Calculated properties

Calculations on MgAgAs-type TiPtGe with r2SCAN yield a calculated bandgap energy of 1.09 eV. With optB86b-vdW, we obtain for InAsTe3 (R3m) a V/N of 29.4 Å³ per atom. Calculations on W7TeO24 (P1) with r2SCAN yield a magnetic moment per atom of 0.00 μB per atom. With r2SCAN, we obtain for Ce2Pd2Pb (P4/mbm) a magnetic moment per atom of 0.00 μB per atom. Calculations on Rb2GeSe3 (C2/m) with r2SCAN+rVV10 yield a theoretical density of 3.96 g/cm3, a decomposition energy ΔE_d (compound minus competing phases) of -24 meV atom⁻¹ and an atomisation energy per atom of 3.33 eV/atom. With LDA, we obtain for CoSbSe (P2/m) a shear modulus of 62 GPa and a Young's modulus of 158 GPa. With PBEsol+U+V (U and V by linear response), we obtain for KV3O7 (C2/m) (element: V) a largest atomic magnetic moment from PBEsol+U+V of 0.75 μB. With r2SCAN, we obtain for Y3Ir (Pnma) a shear modulus of 20 GPa and a Young's modulus of 55 GPa. Calculations on the (012) facet of CsCuS4 (P212121) with r2SCAN (remark: perhaps lowered by a distortion) yield a γ_surf of 0.23 J/m^2. With G0W0 with the Bethe-Salpeter equation (from r2SCAN), we obtain for ZnGa2O4 spinel a lowest direct exciton energy (G0W0+BSE) of 5.08 eV and a calculated binding energy of the exciton associated with the optical gap of 0.24 eV. With r2SCAN+U ΔSCF, scaled to measurement, we obtain for CaH2P2O7 (C2/c) an estimated lowest 4f→5d absorption energy of Ce³⁺ of 4.02 eV. With r2SCAN, we obtain for Pd7Ag2 (P-31m) a theoretical density of 11.51 g/cm3, a decomposition energy ΔE_d (compound minus competing phases) of 14 meV atom⁻¹, an atomisation energy per atom of 3.85 eV/atom and a total density of states (TDOS) at E_F of 1.04 per eV per atom. With r2SCAN with spin-orbit coupling, we obtain for Hg2CdZnS4 (I-42m) a spin splitting at the top of the valence band with the r2SCAN meta-GGA of 0.000 meV, a linear spin-splitting coefficient at the valence band maximum (r2SCAN) of 0.22 eV Å, a Rashba contribution to the spin texture at the valence band edge (r2SCAN) of 0.00 %, a r2SCAN spin splitting at the conduction band minimum of 0.000 meV and a coefficient of the k-linear term in the conduction-band-edge spin splitting calculated with r2SCAN of 0.07 eV Å. With RPBE, we obtain for the (100) facet of NiIrO4 (Cmmm) (slab: large) an E_ads(S) from RPBE of -1.779 eV. Calculations on Ba2NbO4 (I4/mmm) (spin polarization neglected) with r2SCAN yield a V/N of 16.1 Å³ per atom. With r2SCAN, we obtain for BaLaAgTe3 (Cmcm) a shear modulus of 10 GPa and a Young's modulus of 27 GPa. With r2SCAN, averaged at 300 K, over all directions, we obtain for Cu2Ga2SeS3 (C2) a mean hole effective mass m_h* of 0.75 mₑ. With r2SCAN+rVV10, we obtain for ordered Ba0.5Ca0.5I2 (P2/c) a self-trapped hole (STH) level above E_v of 1.51 eV and a STH binding energy of 0.477 eV. Calculations on Sr4Cu2O7 (P21/c) with derived from HSE06, and from the study of self-trapping (r2SCAN, with the carrier's self-interaction removed), with any spin-orbit correction yield a calculated band gap (including any spin-orbit correction) minus the self-trapped electron level depth of 1.78 eV. With r2SCAN, we obtain for the (112) surface of ZrNiAu (Pnma) (no spin) a vacuum work function of 4.25 eV. With RPA, on RPBE's structures, we obtain for the (112) facet of HoPd5Si (P4/mmm) a ΔE_ads of CO at the RPA level of -1.36 eV. With r2SCAN+rVV10, we obtain for the (013) surface of MgNiIr (Imma) a vacuum work function of 4.37 eV. With r2SCAN, we obtain for the (101) facet of orthorhombic PtSi a vacuum work function of 5.05 eV. Measurements on PtSi (Pnma) find a work function of 4.97 eV. With the study of a defect in DD-RSH-CAM (with r2SCAN+rVV10's lattice and size correction), we obtain for interstitial chlorine in S8O (Pca21) an E_C − E_D (DD-RSH-CAM) of 2.73 eV, a DD-RSH-CAM acceptor transition level of the defect relative to the valence band maximum of 1.95 eV and a DD-RSH-CAM energy separation between the deepest defect level and the nearer of the VBM and CBM of 1.95 eV.